DFT results

Ti(N(CH3)2)2 adsorbed on Si-terminated TiSi(210) (axes b < c < a) by rev-vdW-DF2 -> shortest bond from adsorbate Ti to surface Si 2.40 Å, shortest bond from adsorbate Ti to surface Ti 2.86 Å, shortest bond from adsorbate N to surface Ti 2.22 Å, longest Ti-C bond length within the adsorbate 2.50 Å, longest Ti-N bond length within the adsorbate 2.08 Å, longest C-N bond length within the adsorbate 1.47 Å
Ti(CH3CH(CH3)O) adsorbed on Si-terminated C49-TiSi2(021) (axes a < c < b) by rev-vdW-DF2 -> shortest bond from adsorbate Ti to surface Si 2.53 Å, shortest bond from adsorbate Ti to surface Ti 2.88 Å, C-C bond length within the adsorbate 1.52 Å, Ti-O bond length within the adsorbate 1.78 Å, C-O bond length within the adsorbate 1.42 Å